According to r²SCAN, CoO32Se8Te7 (space group P1) has an enthalpy of formation of -0.87 eV per atom.
At the r²SCAN level, the (210) surface of ZrGe (space group Pnma) shows an electron work function of 4.12 eV.
At the r2SCAN+rVV10 level, a (110)-oriented surface of Al2NTa3 (space group P4_132) shows an electron work function of 4.29 eV.
At the HSE level, SmMoO4F (space group P21/c) (remark: 4f levels left out) shows a theoretical energy band gap of 5.49 eV.
According to r²SCAN, AgGaHg2S4 (space group I-42m) has a compression modulus of 63 GPa.
At the the study of doping limits (r2SCAN, against HSE06's band edges) level, ordered In1.5Al0.5O3 (space group R-3) shows an upper limit of the Fermi level under n-type doping, measured down from the CBM of -1.39 eV and a p-type doping limit above the VBM of 0.95 eV.
At the r2SCAN+rVV10 level, Pd2Cu2H (space group P4/mmm) shows a calculated density of 10.27 g/cm^3, an energy relative to the most stable decomposition products of 17 meV atom⁻¹, a cohesive energy of 3.99 eV per atom and an electronic DOS g(EF) of 0.26 per eV per atom.
At the r²SCAN level, BaBi2O6 (space group P-31m) shows a high-frequency dielectric constant ε∞ (r2SCAN) of 3.97.
At the HSE level, Br3Gd2N (space group P-1) shows a theoretical minimum direct band gap of 4.28 eV.
According to optB86b-vdW, BO36Pt17 (space group P-3m1) has a theoretical energy band gap of 0.00 eV.
At the r²SCAN level, AsCrO3ScSr2 (space group P4/nmm) shows a maximum local magnetic moment of 3.11 μB, a saturation magnetisation μ_0M_s of 0.00 T, an abs((N_↑ − N_↓)/(N_↑ + N_↓)) at EF of 0.00 % and an energy by which FM order is favored over the best competing order of -198 meV per magnetic atom.
At the r²SCAN level, WBe4Cd3Sn8P16 (space group I-4) shows a V/N of 22.3 Å³/atom.